First-principles data

crystal  method  remark  grain boundary energy [J/m²]
Σ27 (552)[1-10] symmetric tilt grain boundary in CsCl-type NiAl  PBEsol  not checked against measurements  1.301
Σ11 (77-1)/(-5-57)[1-10] asymmetric tilt grain boundary in rock-salt TiN  PBEsol  not checked against measurements  2.530